First-principles data

pre-reaction complex of the gas-phase protolysis WO(CH₃O)₃Cl + CH₃OH → WO(CH₃O)₄ + HCl, spin singlet by ωB97X-D3(BJ) -> r_H–Cl (bond formed during the reaction) 2.49 Å, MBO of the H–Cl bond that forms in the reaction 0.03
the transition state of the gas-phase protolysis Ta(CH3)3Cl2 + HI → Ta(CH3)3ClI + HCl, singlet path by ωB97X-D3(BJ) -> r_H–Cl (forming bond) 1.63 Å, H–Cl Mayer bond order (forming bond) 0.35
reactant complex of the gas-phase protolysis MoCp2Cl2 + N2H4 → Mo(NH2NH)Cp2Cl + HCl, spin singlet by ωB97X-D3(BJ) -> r_H–Cl (bond formed during the reaction) 2.44 Å, MBO of the H–Cl bond that forms in the reaction 0.09
pre-reaction complex of the gas-phase protolysis WOCl₃F + HF → WOCl₂F₂ + HCl, spin singlet by ωB97X-D3(BJ) -> r_H–Cl (bond formed during the reaction) 2.50 Å, MBO of the H–Cl bond that forms in the reaction 0.03
activated complex in the gas-phase protolytic reaction between IrCl(CO)₃ and H₂O₂ that yields Ir(OOH)(CO)₃ and HCl, singlet pathway by ωB97X-D3(BJ) -> r_H–Cl (forming bond) 1.80 Å, H–Cl Mayer bond order (forming bond) 0.34
activated complex in the gas-phase protolytic reaction between W(OH)₃Cl₃ and H₂O that yields W(OH)₄Cl₂ and HCl, singlet pathway by ωB97X-D3(BJ) -> r_H–Cl (forming bond) 1.43 Å, H–Cl Mayer bond order (forming bond) 0.67
pre-reaction complex of the gas-phase protolysis Ni(NH₂)Cl + NH₃ → Ni(NH₂)₂ + HCl, multiplicity = 3 by ωB97X-D3(BJ) -> r_H–Cl (bond formed during the reaction) 2.89 Å, MBO of the H–Cl bond that forms in the reaction 0.03
reaction of IrCl₃ with H₂O₂ to form Ir(OOH)Cl₂ and HCl in the gas phase by ωB97X-D3(BJ) -> H–Cl internuclear separation for the new bond in the second-listed product 1.28 Å, Mayer bond order (MBO) of the newly formed H–Cl bond in the second product 0.99